## Rb2CeU3O12 (space group R-3m)
DFT (r2SCAN) results
formation enthalpy: -3.15 eV/atom

## CuTeF6 (space group P-1)
DFT (r2SCAN) results
formation enthalpy: -1.96 eV/atom

## NH4CsF2 (space group Pnma)
DFT (r2SCAN) results
formation enthalpy: -1.42 eV/atom

## V6GeP (space group Pm-3)
DFT (r2SCAN) results
formation enthalpy: -0.55 eV/atom

## MnNi15Sb4 (space group P4/mmm)
DFT (r2SCAN) results
formation enthalpy: -0.11 eV/atom

## Cs2Bi2USe6 (space group C2/m)
r²SCAN+rVV10 results
formation enthalpy: -1.10 eV/atom

## C20H30F6FeP (space group C2/m)
r²SCAN+rVV10 results
formation enthalpy: -0.47 eV/atom

## ScCmO3 (space group Pnma)
DFT (r2SCAN) results
formation enthalpy: -3.71 eV/atom

## Zr3CoRh2 (space group Cmmm)
DFT (r2SCAN) results
formation enthalpy: -0.64 eV/atom

## Ba2CuSbO6 (space group I4/mmm)
DFT (r2SCAN) results
formation enthalpy: -2.01 eV/atom

## Pt5Te4 (space group P21/c)
DFT (r2SCAN) results
formation enthalpy: -0.34 eV/atom

## LaNi2In2 (space group C2/m)
DFT (r2SCAN) results
formation enthalpy: -0.45 eV/atom

## KSb2 (space group C2/m)
r²SCAN+rVV10 results
formation enthalpy: -0.39 eV/atom

## MnAu2(CN)8·8H2O (space group P-1)
r²SCAN+rVV10 results
formation enthalpy: -0.39 eV/atom

## CeTiF7 (space group P21)
r²SCAN+U results
formation enthalpy: -4.01 eV/atom

## VFeGaC (space group P-3m1)
DFT (r2SCAN) results
formation enthalpy: -0.23 eV/atom

## Ba2Rh3PdSb4 (space group P-4m2)
DFT (r2SCAN) results
formation enthalpy: -0.80 eV/atom

## La2RhAgIn (space group P21/m)
DFT (r2SCAN) results
formation enthalpy: -0.60 eV/atom

## TlBaNpCl6 (space group P-31c)
r²SCAN+U results
formation enthalpy: -2.25 eV/atom

## CsSrCrO4 (space group P21/m)
r²SCAN+U results
formation enthalpy: -2.40 eV/atom

## Cs4La3BiS8 (space group R-3m)
r²SCAN+rVV10 results
formation enthalpy: -1.88 eV/atom

## CaF2-type PtGa2
DFT (r2SCAN) results
formation enthalpy: -0.63 eV/atom

## Y3Rh3InSn2 (space group Amm2)
DFT (r2SCAN) results
formation enthalpy: -0.91 eV/atom

## BaSc2O4 (space group Cmcm)
DFT (r2SCAN) results
formation enthalpy: -3.52 eV/atom